| formula | system | theory | remark | result |
|---|---|---|---|---|
| amorphous In-Ga-Zn-O (In:Ga:Zn = 5:1:6) | Zn atom (bonded to 4 O; to 5 O without the defect; 2.38 Å from the defect) at an O vacancy holding two H (charge +2; as one H on metal and a hydroxyl; the missing O was bonded to 1 In and 3 Zn; nearest metals Zn at 1.8 Å, In at 2.0 Å, Zn at 2.4 Å, Zn at 2.4 Å and In at 3.6 Å) | HSE06 on r2SCAN geometries | such values missed their lab check; a learned potential made the glass; includes a lasting rearrangement of the glass | quadrupole coupling C_Q of ⁶⁷Zn 26.4 MHz |
| amorphous In-Ga-Zn-O (In:Ga:Zn = 1:3:6) | Zn atom (bonded to 3 O; to 4 O without the defect; 1.36 Å from the defect) at an O vacancy holding one H (charge -1; as H on metal; the missing O was bonded to 1 Ga and 3 Zn; nearest metals Zn at 1.4 Å, Zn at 1.4 Å, Zn at 1.6 Å, Zn at 3.4 Å and Zn at 3.4 Å) | DFT-r2SCAN | such values missed their lab check; a learned potential made the glass; metals trap two of the electrons, and in HSE06 such forms are almost never as stable as charge +1 | quadrupole coupling C_Q of ⁶⁷Zn 13.3 MHz; field-gradient asymmetry η 0.70 |
| a-In-Zn-O (cation ratio In:Zn = 1:3) | Zn atom (bonded to 4 O; 2.35 Å from the defect) at interstitial H (charge -1; as a hydroxyl; nearest metals Zn at 2.2 Å, Zn at 2.4 Å, Zn at 2.4 Å, Zn at 2.4 Å and Zn at 2.4 Å) | HSE06 on r2SCAN geometries | such values missed their lab check; a learned potential made the glass; it may ionize in a larger cell; metals trap two of the electrons, and in HSE06 such forms are almost never as stable as charge +1 | quadrupole coupling C_Q of ⁶⁷Zn 27.8 MHz |
| amorphous InGaZnO4 with a low mass density of 5.53 g cm⁻³ | Zn atom (bonded to 5 O at 1.96 to 2.15 Å), pristine, quenched model 7 | DFT-r2SCAN | such values missed their lab check; a learned potential made the glass | quadrupole coupling C_Q of ⁶⁷Zn 14.9 MHz; field-gradient asymmetry η 0.65 |
| amorphous In-Ga-Zn oxide (In:Ga:Zn = 1:1:4) | Zn atom (bonded to 4 O at 1.98 to 2.08 Å), defect-free, quenched sample 1 | LAK on r2SCAN geometries | such values missed their lab check; a learned potential made the glass | quadrupole coupling C_Q of ⁶⁷Zn 37.0 MHz |
| amorphous In-Ga-Zn oxide (In:Ga:Zn = 1:1:2) | Zn atom (bonded to 4 O; 2.90 Å from the defect) at an O vacancy holding one H (charge +1; as H on metal; the missing O was bonded to 1 In and 2 Zn; nearest metals Zn at 1.8 Å, In at 2.0 Å, Zn at 2.8 Å, Zn at 2.9 Å and Zn at 3.0 Å) | DFT-r2SCAN | such values missed their lab check; a learned potential made the glass | quadrupole coupling C_Q of ⁶⁷Zn 27.7 MHz; field-gradient asymmetry η 0.23 |
| a-In-Zn-O (cation ratio In:Zn = 1:1) | Zn atom (bonded to 4 O and 1 H; to 4 O without the defect; 1.81 Å from the defect) at interstitial H (charge -1; as H on metal; nearest metals Zn at 1.7 Å, Zn at 1.8 Å, In at 2.8 Å, Zn at 2.9 Å and Zn at 3.1 Å) | LAK on r2SCAN geometries | such values missed their lab check; a learned potential made the glass; usually not the lowest form at this charge | quadrupole coupling C_Q of ⁶⁷Zn 22.6 MHz |
| amorphous In-Ga-Zn-O (In:Ga:Zn = 2:1:1) | Zn atom (bonded to 4 O and 1 H; to 4 O without the defect; 1.95 Å from the defect) at interstitial H (charge -1; as H on metal; nearest metals In at 1.8 Å, Zn at 2.0 Å, In at 2.8 Å, In at 2.9 Å and Ga at 2.9 Å) | HSE06 on r2SCAN geometries | such values missed their lab check; a learned potential made the glass; usually not the lowest form at this charge | quadrupole coupling C_Q of ⁶⁷Zn -34.1 MHz |
| amorphous In-Ga-Zn-O (In:Ga:Zn = 1:3:2) | Zn atom (bonded to 5 O at 2.05 to 2.14 Å), pristine, quenched model 3 | HSE06 on r2SCAN geometries | such values missed their lab check; a learned potential made the glass | quadrupole coupling C_Q of ⁶⁷Zn 18.1 MHz |
| a-In-Zn-O (cation ratio In:Zn = 1:5) | Zn atom (with a share of the trapped electrons; neighbours O at 1.98, 1.99 and 2.00 Å; nearest metal In at 2.60 Å; 2.25 Å from the defect) at interstitial H (charge -1; as a hydroxyl; nearest metals Zn at 2.3 Å, Zn at 2.3 Å, Zn at 2.6 Å, Zn at 2.7 Å and Zn at 2.9 Å) | DFT-r2SCAN | such values missed their lab check; a learned potential made the glass; it may ionize in a larger cell; metals trap two of the electrons, and in HSE06 such forms are almost never as stable as charge +1 | quadrupole coupling C_Q of ⁶⁷Zn -7.5 MHz; field-gradient asymmetry η 0.85 |
| a-In-Zn-O (cation ratio In:Zn = 1:2) | Zn atom (bonded to 4 O at 1.91 to 2.07 Å), pristine, quenched model 1 | DFT-r2SCAN | such values missed their lab check; a learned potential made the glass; the sign means little, as η is near 1 | quadrupole coupling C_Q of ⁶⁷Zn 20.0 MHz; field-gradient asymmetry η 0.99 |
| amorphous In-Ga-Zn oxide (In:Ga:Zn = 4:2:3) | Zn atom (bonded to 4 O; 3.13 Å from the defect) at an O vacancy (charge +2; the missing O was bonded to 2 In, 1 Ga and 1 Zn; nearest metals Zn at 2.0 Å, In at 2.2 Å, Ga at 2.3 Å, In at 2.6 Å and Zn at 3.1 Å) | DFT-r2SCAN | such values missed their lab check; a learned potential made the glass | quadrupole coupling C_Q of ⁶⁷Zn -15.7 MHz; field-gradient asymmetry η 0.80 |